Y₃PtAl₃Ge₂ (P6̄2m) was studied in HSE06 (remark: doubtful: it includes the strain energy of another functional's geometry), where its formation energy equals -1.0 eV atom⁻¹. Within r²SCAN+D3(BJ), Cl substituting for O (next to 1 Ca and 2 Sn) in K2CaSnO4 (P2/m) (1 in 16) is found to have a ΔE_sub of 2.9 eV. Within PBEsol, WCr2 (P63/mmc) (remark: without LO-TO splitting) is found to have a maximum zone-center phonon frequency (no LO-TO splitting) of 403 cm-1. A titanium substitutional on zirconium (Ti_Zr) in Zr₂PdSb₃ (P4̄m2) (25% Ti substitution) was studied in r²SCAN, where its a-axis length equals 3.934 Å, its lattice constant c equals 8.528 Å, its average distance from the dopant site to its 9 nearest neighbors equals 2.935 Å and its volume change per atom equals -2.418 %. A ruthenium substitutional on tantalum (Ru_Ta) (site 1 of 3) in HfZr₂Ta₃N₆ (P3m1) (1 of 12 replaced) was studied in HISS, where its average DOS within approximately ±0.4 eV of the Fermi level equals 0.223 states/eV per atom. Pd₆Au₅Al (Immm) was studied in HISS, where its average DOS within approximately ±0.4 eV of the Fermi level equals 0.200 states/eV per atom. LaCrS₃(010) (Pnma) (d_slab = 3.8 Å) was studied in HSEsol, where its calculated band-gap energy equals 1.0 eV. Within HSEsol, CaHf₄Zn₅(110) (P4/mmm) (d_slab = 4.7 Å) is found to have an electron work function of 3.9 eV. A neutral native molybdenum interstitial (Moᵢ) in Fr₂MoOCl₅ (I4mm) (36-atom host supercell, chemical potentials taken from the elemental phases) was studied in r²SCAN+rVV10, where its ΔE_f equals 2.9 eV. Within N12-SX, an antimony substitutional on indium (Sb_In) in delafossite CuInO₂ (R3̄m) (1 of 7 replaced) is found to have a calculated widest gap in the density of states around E_F of 2.268 eV and a calculated HOMO-LUMO gap of 2.268 eV. Within r²SCAN, Y₆SbTe₃S₂(010) (C2/m) (d_slab = 6.2 Å) is found to have an electron work function of 2.6 eV. CrPtPd₆ (P4/mmm) was studied in PBEsol, where its average DOS within approximately ±0.4 eV of the Fermi level equals 1.358 states/eV per atom, its DOS spin polarization near E_F equals 30.02 % and its largest atomic spin magnetic moment equals 2.676 μB. PtPdAgGa (P4mm) was studied in optB88-vdW, where its average DOS within approximately ±0.4 eV of the Fermi level equals 0.264 states/eV per atom. A neutral vacancy on the oxygen sublattice (V_O) (4-fold site) in Sr₂IrInO₆ (C2/m) (simulation box of 30 atoms) was studied in r²SCAN, where its average DOS within approximately ±0.4 eV of the Fermi level equals 0.274 states/eV per atom, its DOS spin polarization near E_F equals -72.05 %, its total spin moment m_s of the cell equals 4 μB and its largest atomic spin magnetic moment equals 0.783 μB. A neutral vacancy on the magnesium sublattice (V_Mg) (next to 1 Al, 10 Mg and 1 Sn) in Mg₁₄AlSn (P312) (simulation box of 48 atoms) was studied in PBEsol, where its average DOS within approximately ±0.4 eV of the Fermi level equals 0.451 states/eV per atom. RaCd₂As₂ (P3̄m1) was studied in HSE06, where its a-axis length equals 4.578 Å, its lattice constant c equals 7.925 Å, its ρ equals 6.935 g/cm^3, its average nearest-neighbour interatomic distance equals 2.893 Å and its smallest interatomic separation equals 2.766 Å. Within PBEsol, the neutral hydrogen interstitial (Hᵢ) in Hf₆TiN₇ (R3̄) (28-atom host supercell, chemical potentials taken from the elemental phases) is found to have a ΔE_f of 1.5 eV. NiPtAl (Pnma) was studied in EAM (force field) (remark: doubtful: it relaxed to a cell whose proportions differ from the given one's by over 8%), where its volume per atom equals 14 Å³ per atom. Within PBEsol, a hafnium substitutional on magnesium (Hf_Mg) in zincblende MgSe (1 of 27 replaced) is found to have a ΔE_sub of 3.0 eV. Within LDA, a slab cut parallel to the (110) plane of GdAl (≈8 Å thick, Al → Ga substitution at the outermost Al sites) is found to have an average DOS within approximately ±0.2 eV of the Fermi level of 1.456 states/eV per atom, a DOS spin polarization near E_F of -27.43 % and a largest atomic spin magnetic moment of 7.031 μB. Ni₄Al (I4/m) was studied in EAM (force field), where its volume per atom equals 11 Å³ per atom. Within r²SCAN, Zr₂MoAu(110) (P4/mmm) (d_slab = 7.2 Å) is found to have an average nearest-neighbour interatomic distance of 2.820 Å, a vertical distance between the film's topmost and bottommost nuclei of 4.739 Å and a smallest interatomic separation of 2.738 Å. Within HSE06, MgHf₄In₅(101) (P4/mmm) (d_slab = 9.2 Å) is found to have a calculated band-gap energy of 0.0 eV. Ti substituting for Mo in MoFeGa (P-62m) (1 in 9) was studied in PBEsol (remark: doubtful: the average over energy may be far from the value at the Fermi level itself, and can even change the other way), where its average DOS within approximately ±0.4 eV of the Fermi level equals 0.531 states/eV per atom. Within PBEsol, VFe₂Pt₂ (C2/m) (remark: doubtful) is found to have a volume per atom of 13 Å³ per atom. Mg₂IrSi₂(100) (P4/mbm) (d_slab = 12.4 Å) was studied in MACE-MPA-0 (machine-learned potential), where its surface energy γ equals 1.2 J m-2. InAl₄N₅ (I4̄) was studied in PBEsol (remark: without LO-TO splitting), where its maximum zone-center phonon frequency (no LO-TO splitting) equals 700 cm-1. Within HSE06, TbNiAl₂(001) (Cmcm) (d_slab = 3.4 Å) is found to have a net magnetic moment μ of 1.7 Bohr magnetons per atom. The neutral oxygen interstitial (Oᵢ) in TiTa₅C₃ (R3) (simulation box of 36 atoms) was studied in PBEsol, where its average DOS within approximately ±0.4 eV of the Fermi level equals 0.404 states/eV per atom. The neutral hydrogen interstitial (Hᵢ) in cubic perovskite KTaO₃ (40-atom host supercell, chemical potentials taken from the elemental phases) was studied in HSE06 (remark: doubtful: it includes the strain energy of another functional's geometry), where its ΔE_f equals 1.5 eV. Within r²SCAN+SOC, a zinc substitutional on niobium (Zn_Nb) in NbAu₂ (P6/mmm) (1 of 9 replaced) is found to have an average DOS within approximately ±0.4 eV of the Fermi level of 0.394 states/eV per atom. Within SevenNet-0 (machine-learned potential), Ti₂RuNi₂Al₅ (P4/mmm) is found to have a formation energy of -0.6 eV atom⁻¹.